{"compound": "hydroxylated α-cristobalite SiO2(101) (4.9 single silanols/nm²)", "system": "aniline adsorbed, 1.63 nm² cell, gas at 10 Pa", "method": "transition-state theory on r²SCAN+rVV10", "remark": "not checked against measurements", "base-10 logarithm of the equilibrium fractional coverage of the intact adsorbate at 250 °C, without reactions": -5.9}
{"compound": "clean (0001) surface of ruthenium", "system": "bis(ethylcyclopentadienyl)ruthenium adsorbed on a full inhibitor layer of 2,2,6,6-tetramethyl-3,5-heptanedione (enol) (bound by Hthd → C11H19O2* + ½ H2; 1.9 per nm²), less one molecule per cell,, 1.57 nm² cell, gas at 10 Pa", "method": "transition-state theory on rev-vdW-DF2//r²SCAN+rVV10", "remark": "not checked against measurements; the inhibitors move aside, over an unknown barrier; with estimated vibrations", "base-10 logarithm of the equilibrium fractional coverage of the intact adsorbate at 250 °C, without reactions": -2.4}
{"compound": "bare W(110)", "system": "HfCl4 adsorbed on a full inhibitor layer of benzotriazole (bound by benzotriazole → C6H5N3*; 2.0 per nm²), 1.48 nm² cell, gas at 10 Pa", "method": "transition-state theory on r²SCAN+rVV10", "remark": "not checked against measurements; with estimated vibrations", "base-10 logarithm of the equilibrium fractional coverage of the intact adsorbate at 250 °C, without reactions": -1.1}
{"compound": "amorphous Si3N4 surface with 4.3 NH2 nm⁻² and 4.3 NH nm⁻²", "system": "(cyclopentadienyl)tris(dimethylamido)hafnium adsorbed on a full inhibitor layer of butyltrihydroxysilane (bound by Si(nBu)(OH)3 + NH2* → SiC4H11O3* + NH3; 3.4 per nm²), less one molecule per cell,, 1.16 nm² cell, gas at 10 Pa", "method": "transition-state theory on r²SCAN+rVV10", "remark": "not checked against measurements; one patch of a glass that a learned potential made; the reference layer relaxed to a lower form; the slab has a lower form; with estimated vibrations", "base-10 logarithm of the equilibrium fractional coverage of the intact adsorbate at 250 °C, without reactions": -5.3}
{"compound": "amorphous HfO2 with 6.7 OH per nm²", "system": "dichlorobis(cyclopentadienyl)hafnium adsorbed on a full inhibitor layer of (dimethylamino)trimethylsilane (bound by SiMe3(NMe2) + H* → SiC3H9* + C2H7N; 2.5 per nm²), 1.19 nm² cell, gas at 10 Pa", "method": "transition-state theory on r²SCAN+rVV10", "remark": "not checked against measurements; one patch of a glass that a learned potential made; with estimated vibrations", "base-10 logarithm of the equilibrium fractional coverage of the intact adsorbate at 250 °C, without reactions": -7.1}
{"compound": "pristine TiN(100)", "system": "bis(ethylcyclopentadienyl)ruthenium adsorbed on a full inhibitor layer of 3-hexyne (bound by hexyne → C6H9* + ½ H2; 2.8 per nm²), less one molecule per cell,, 1.78 nm² cell, gas at 10 Pa", "method": "transition-state theory on r²SCAN+rVV10", "remark": "not checked against measurements; its electronic state is in doubt; with estimated vibrations", "base-10 logarithm of the equilibrium fractional coverage of the intact adsorbate at 250 °C, without reactions": -5.0}